Computed values

Compound; Space group; Case; Functional; Remark; Result
V2CuRuNi2Ga2; C222; -; GGA-PBEsol; -; lowest optical phonon at the zone centre (negative if imaginary) 72.34 cm⁻¹
CdHg4Mg2S7; R3m, #160; -; PET-OMat-S+D3(BJ) (machine-learned potential); -; lowest optical phonon at the zone centre (negative if imaginary) 16.80 cm⁻¹
CCr2LaSi2; P4/mmm, #123; ε = +1% along [001], all other strain components zero; HSE; -; lowest optical phonon at the zone centre (negative if imaginary) 167.7 cm⁻¹
Cl6CsGaPb; P312, #149; -; r²SCAN; -; "lowest optical phonon at the zone centre (negative if imaginary) -35.25 cm⁻¹; mean electronic relative permittivity 2.752; long-wavelength refractive index (mean over directions) 1.659; birefringence (extraordinary less ordinary index) -0.163"
La7In; Fm-3m; +3% uniaxial strain along [110]; PET-MAD-S 1.6 (machine-learned potential); doubtful: this method may have relaxed the cell to another structure than the given one; lowest optical phonon at the zone centre (negative if imaginary) -30.35 cm⁻¹
Ag4GaMgZn2; P4/mmm, #123; -; MACE-MPA-0 (machine-learned potential); doubtful: it relaxed to a cell whose proportions differ from the given one's by over 8%; lowest optical phonon at the zone centre (negative if imaginary) 30.47 cm⁻¹
ruthenium dinitride (RuN2); Pnnm, #58; pressurized to 6 GPa; GGA-PBEsol; -; lowest optical phonon at the zone centre (negative if imaginary) 200.2 cm⁻¹
Al3Au5CuZr3; Imm2, #44; -; GGA-PBEsol; -; lowest optical phonon at the zone centre (negative if imaginary) 12.88 cm⁻¹
AsSeCl; P3m1; -; LDA; -; lowest optical phonon at the zone centre (negative if imaginary) 120.2 cm⁻¹
Cd2MgO5Zn2; R3m, #160; (10-10) in-plane biaxial strain of +2%, no out-of-plane cell relaxation; r²SCAN; -; lowest optical phonon at the zone centre (negative if imaginary) 38.42 cm⁻¹
hafnium silicate (HfSiO4); I41/amd, #141; (110) plane strained biaxially by +2%; HSE; -; lowest optical phonon at the zone centre (negative if imaginary) 140.6 cm⁻¹
Al3NP2; P63mc, #186; pressurized to 5 GPa; GGA-PBEsol; -; lowest optical phonon at the zone centre (negative if imaginary) 49.48 cm⁻¹
Nb3ReS8; R3m, #160; -; rVV10; -; lowest optical phonon at the zone centre (negative if imaginary) 122.8 cm⁻¹
As3Ga3In2Sb2; R3m, #160; using the In2Ga3P3Sb2 cell parameters; GGA-PBEsol; -; lowest optical phonon at the zone centre (negative if imaginary) 22.11 cm⁻¹
AgPt2Zn; Pmmm, #47; -; PET-OMAD-S (machine-learned potential); -; lowest optical phonon at the zone centre (negative if imaginary) 73.75 cm⁻¹
MnGa; P213; at 10 GPa; HSE; -; lowest optical phonon at the zone centre (negative if imaginary) -55.47 cm⁻¹